Computed values

compound  case  theory  remark  E_removal (easiest site found, any ligands from the surface) [eV]
fluorinated bixbyite In2O3(111), with 3.4 bridging F per nm², after replacing 1.1 O per nm² by 2 F each  removal of one surface atom as InF3(g), 1.78 nm² cell  rev-vdW-DF2//r2SCAN+rVV10  not checked against measurements; an upper bound  5.04
initially bare NiSi(010), in the setting Pnma, whose b is the shortest axis, after adsorbing 14.2 H per nm²  removal of one surface atom as Ni(g), 1.13 nm² cell  rev-vdW-DF2//r2SCAN+rVV10  not checked against measurements; a rebuilt layer, which a real surface needn't reach; an upper bound; the starting surface has a lower form  5.96
initially bare Cu(111), after adsorbing 18.2 O per nm²  removal of one surface atom as Cu(g), 0.66 nm² cell  r2SCAN+rVV10  not checked against measurements; a rebuilt layer, which a real surface needn't reach; an upper bound; r2SCAN+rVV10's magnetism here may be an artefact  4.51
4H-SiC(0001), with one H on each top Si atom  removal of one surface atom as SiH(g), 0.98 nm² cell  HSE06//r2SCAN+rVV10  not checked against measurements; an upper bound; on the hexagonally stacked one of this polytype's two terraces  9.99